r2SCAN predicts that PbSi₄C₃Ge₂ in P3m1, #156 (remark: doubtful: it includes the strain energy of another functional's geometry) has an E_f of 0.14 eV/atom.